Computed values

We ran r2SCAN meta-GGA on the 90-degree Shockley partial in gallium phosphide (GaP) (space group F-43m, cubic) (Burgers vector 1/6⟨112⟩, line along ⟨110⟩, glide plane (111), core structure: glide set, with the double-period reconstruction, dipole array with cores 19 Å apart) (remark: not checked against measurements) and found that its shortest Ga-P bond length at the Ga core is 2.31 Å, its longest Ga–P bond length in the Ga dislocation core is 2.51 Å and its Ga-Ga bond length at the Ga core is 2.46 Å.